Simulation summary

Within r2SCAN+D3(BJ)-ATM, the ordered Mg$_{0.5}$Zn$_{0.5}$S (010) surface (Pnma) (3.7 Å thick film) (remark: doubtful: it includes the strain energy of another functional's geometry) is found to have a surface energy of 0.56 J/m².

the Ca$_{2}$Sn$_{2}$AsP (110) surface (P4mm) (11.8 Å thick film) was studied in DFT (r2SCAN), where its surface energy equals 0.48 J/m².

Within hybrid DFT (HSE06), the (10-10) surface of In3PAs2 (P-3m1) (10.2 Å film) (remark: doubtful: it includes the strain energy of another functional's geometry) is found to have a surface energy of 0.67 J/m².

the Ta$_{4}$Mn (110) surface (I4/m) (10.2 Å thick film) was studied in DFT (r2SCAN), where its surface energy equals 2.86 J/m².

Within SG4, the Cs$_{2}$AgBiCl$_{6}$ (100) surface (I4/m) (15.1 Å thick film) (remark: doubtful: it includes the strain energy of another functional's geometry) is found to have a surface energy of 0.18 J/m².

Within OFR2, the Ir$_{5}$Rh$_{4}$ (001) surface (I4/mmm) (5.7 Å thick film) (remark: doubtful: it includes the strain energy of another functional's geometry) is found to have a surface energy of 2.97 J/m².

Within HISS, the (100) surface of HgP2 (Pna21) (14.7 Å film) (remark: doubtful: it includes the strain energy of another functional's geometry) is found to have a surface energy of 0.40 J/m².

Within PET-OMat-S (machine-learned potential), the (10-11) surface of Y3Se2 (R-3c) (8.5 Å film) is found to have a surface energy of 0.71 J/m².

Within DFT (LDA), the Mg$_{2}$Zn$_{3}$Se$_{2}$Te$_{3}$ (11$\bar{2}$0) surface (R3m) (8.5 Å thick film) (remark: doubtful: it includes the strain energy of another functional's geometry) is found to have a surface energy of 0.45 J/m².

Within r2SCAN+SOC, the V$_{5}$Mo$_{7}$ (100) surface (C2/m) (19.4 Å thick film) (remark: doubtful: it includes the strain energy of another functional's geometry) is found to have a surface energy of 3.01 J/m².

Within DFT (LDA), the Ni$_{2}$SnSb (001) surface (Pmmn) (13.5 Å thick film) (remark: doubtful: it includes the strain energy of another functional's geometry) is found to have a surface energy of 1.35 J/m².

the GdRu$_{2}$B$_{2}$ (010) surface (Fddd) (8.9 Å thick film) was studied in PET-OMat-S (machine-learned potential), where its surface energy equals 2.13 J/m².

the MoInO$_{4}$ (010) surface (Cmmm) (10.2 Å thick film) was studied in r2SCAN+rVV10, where its surface energy equals 1.04 J/m².

Within SevenNet-0 (machine-learned potential), the (11-20) surface of CoCu3Al6 (P3m1) (8.1 Å film) is found to have a surface energy of 1.00 J/m².

Within DFT (LDA), the TaFeSi (100) surface (Pnma) (6.1 Å thick film) (remark: doubtful: it includes the strain energy of another functional's geometry) is found to have a surface energy of 4.03 J/m².

the CuInTe$_{2}$ (100) surface (Pmn2$_{1}$) (11.0 Å thick film) was studied in PET-OMat-S+D3(BJ) (machine-learned potential), where its surface energy equals 0.48 J/m².

the Mg$_{2}$MnSe$_{3}$ (100) surface (Imm2) (6.3 Å thick film) was studied in PET-OMat-S+D3(BJ) (machine-learned potential) (remark: not the ground state), where its surface energy equals 0.67 J/m².

the V$_{4}$C$_{2}$PS (11$\bar{2}$0) surface (P$\bar{6}$m2) (4.6 Å thick film) was studied in DFT (LDA) (remark: doubtful: it includes the strain energy of another functional's geometry), where its surface energy equals 2.69 J/m².

the SrAuCuSi$_{2}$ (100) surface (I$\bar{4}$m2) (4.2 Å thick film) was studied in hybrid DFT (HSE06) (remark: doubtful: it includes the strain energy of another functional's geometry), where its surface energy equals 0.98 J/m².

Within r2SCAN+SOC, the LaSnSe (100) surface (P4/nmm) (16.7 Å thick film) is found to have a surface energy of 0.90 J/m².

the ordered In$_{0.8}$Al$_{0.2}$Sb (100) surface (I$\bar{4}$m2) (4.6 Å thick film) was studied in hybrid DFT (HSE06), where its surface energy equals 0.37 J/m².

The (111) surface of Ni6In2C (Fm-3m) (13.0 Å film) was studied in PET-OMat-S (machine-learned potential), where its surface energy equals 1.24 J/m².

Within hybrid DFT (HSE06), the RuFeRhGa (110) surface (F$\bar{4}$3m) (4.2 Å thick film) (remark: doubtful: it includes the strain energy of another functional's geometry) is found to have a surface energy of 2.29 J/m².

the Mo$_{2}$As$_{3}$ (001) surface (P2$_{1}$/m) (8.6 Å thick film) was studied in hybrid DFT (HSE06) (remark: doubtful: it includes the strain energy of another functional's geometry), where its surface energy equals 1.48 J/m².